DFT results

| Formula | Symmetry | System | Functional | Result |
|---|---|---|---|---|
| RbSrBr3 | Cmcm | - | optB86b-vdW | enthalpy of formation -2.06 eV per atom |
| CrFe | P4/mmm | - | PBE | calculated density 8.06 g/cm^3; E_compound − E_competing phases 124 meV/atom; cohesion energy 4.39 eV per atom; DOS at EF 1.03 per eV per atom |
| monoclinic TiAgF₆ | C2, #5 | - | r2SCAN+U | calculated density 3.77 g/cm^3; DOS at EF 0.05 per eV per atom |
| tetragonal Al₂BaTe₄ | P4/nbm, #125 | - | PBE | theoretical minimum direct band gap 1.56 eV |
| tetragonal Pd₁₁Co₁₄Lu₃ | P4/mmm, #123 | - | PBEsol | mean atomic volume 13.3 Å³/atom |
| rhombohedral NiCuLa₂O₆ | R3̄, #148 | double counting: fixed, kelvin: 600 | PBEsol+DMFT at 600 K with a fixed double counting, paramagnetic | DMFT spectral gap in the paramagnetic state 0.0 eV; mass renormalisation factor within DMFT 2.0; coefficient of the T-linear electronic heat capacity per formula unit in DMFT 14.7 mJ/(mol K²); maximum persistent local magnetic moment along one axis in the paramagnetic state (DMFT) 0.4 Bohr magnetons; largest single-axis instantaneous local moment from dynamical mean-field theory 1.22 Bohr magnetons |
| Li7Pr2C | P4/nmm | - | r2SCAN+rVV10 | enthalpy of formation 0.00 eV per atom |
| antiperovskite Lu3AlC | Pm-3m | - | r2SCAN | theoretical bandgap energy 0.00 eV |
| tetragonal FeCoCsO₄ | I4̄, #82 | transition: Curie | r2SCAN linear response, Monte Carlo | Curie temperature from linear-response exchange parameters 1580 K |
| trigonal Zr₂NiS₄ | P3̄m1, #164 | - | r2SCAN+rVV10 | net magnetization 0.00 μB/atom |
| CsLaTe2 | P63/mmc | - | PBE | mean atomic volume 44.0 Å³/atom |
| orthorhombic NiLuC₂ | Amm2, #38 | - | r2SCAN | modulus of rigidity (G) 109 GPa; Young's modulus 272 GPa |